DFT results

When Rh3Pd3Zn3InGa2 in Cmm2 is calculated with r2SCAN meta-GGA, the average nearest-neighbor distance around In (CN = 14) is 2.844 Å.